According to ωB97M-V//r²SCAN+rVV10 with a CCSD(T) cluster correction, the reaction O-H* + SiMe3(NMe2) + NH3 → O-SiMe3* + HNMe2 + NH3 (first ligand exchange) on hydroxylated α-cristobalite SiO2(101) with 4.9 single silanols per nm² (surface cell area 1.63 nm²) (remark: not checked against measurements) has a ΔE_coads, both molecules before reaction, negative means bound of -1.54 eV, an energy of the separated products relative to the separated reactants of -0.93 eV, an E_rxn with the gaseous product still adsorbed, relative to the separated reactants of -2.13 eV and a total desorption energy of the two gaseous products of 1.19 eV. At the HSE06-D3(BJ)//r²SCAN+rVV10 with a CCSD(T) cluster correction level, the etch step (*Si)2Si(OH)2 + H2O(g) + NH3(g) → (*Si)Si(OH)3 + *SiH + NH3(g) (H2O breaking the Si-Si back bond, with NH3 as the proton's relay; once the site has reacted with 1 H2O) on (2×1)-reconstructed Si(100) carrying one H on every dimer atom (surface unit cell of 1.18 nm²) (remark: not checked against measurements) shows a combined adsorption energy of the two reactant molecules before reaction (negative = exothermic) of -0.95 eV, a ΔE (separated reactants → separated products) of -0.80 eV, an energy change from the separated reactants to the products as adsorbed, desorption not included of -1.29 eV and a desorption energy of the product molecule of 0.49 eV. According to r²SCAN+rVV10, the etch step (*N)2(*NH)SiCl + HF(g) + NH3(g) → (*N)2(*NH)SiF + HCl(g) + NH3(g) (HF replacing Cl, with NH3 as the proton's relay) on β-Si3N4(0001) with Cl and NH coverages of 6.0 and 6.0 nm⁻² (1.50 nm² supercell) (remark: not checked against measurements) has a combined adsorption energy E_ads of both molecules in the pre-reaction complex (negative if favourable) of -1.05 eV and a ΔE_rxn with reactants and products at infinite separation of -0.63 eV. At the ωB97M-V//r²SCAN+rVV10 with a CCSD(T) cluster correction level, the etch step (*Ge)2(*GeH)Ge(OH) + HF(g) + H2O(g) → (*Ge)2(*GeH)GeF + H2O(g) + H2O(g) (HF replacing OH, with H2O as the proton's relay) on one-OH-one-H-per-dimer Ge(100)-(2×1) with all OH on the same side of the row (at a site where one Ge atom starts bonded to O at 1.80, Ge at 2.44, Ge at 2.45, Ge at 2.51 Å, 1.28 nm² cell) (remark: not checked against measurements) shows a combined adsorption energy of the two reactant molecules before reaction (negative = exothermic) of -1.28 eV, a ΔE (separated reactants → separated products) of -0.20 eV, an energy change from the separated reactants to the products as adsorbed, desorption not included of -1.05 eV and a total desorption energy of both gaseous products of 0.86 eV.